DFT results

ordered Ba₀.₅Sr₀.₅PtGa₂ in Amm2, orthorhombic
functional: DFT-r2SCAN
bulk elastic modulus: 64 GPa

Y3Mg2Pd2CuAl in Amm2
functional: DFT-r2SCAN
bulk elastic modulus: 77 GPa

Rb₃Al₂P₃O₁₂ in Cmc2₁, orthorhombic
functional: DFT-r2SCAN
bulk elastic modulus: 36 GPa

CaAgAl4 in Cmcm
functional: DFT-r2SCAN
bulk elastic modulus: 72 GPa

intermetallic Sr₃Rh₄Cu₂ in C2/m, monoclinic
functional: DFT-r2SCAN
bulk elastic modulus: 79 GPa

intermetallic La₃Sc₂Zn₃ in Immm, orthorhombic
functional: DFT-r2SCAN
bulk elastic modulus: 49 GPa

Ca₃BN₃ in P4/mmm, tetragonal
functional: DFT-r2SCAN
bulk elastic modulus: 88 GPa

La₂SeS₂ in Immm, orthorhombic
functional: r2SCAN+rVV10
bulk elastic modulus: 51 GPa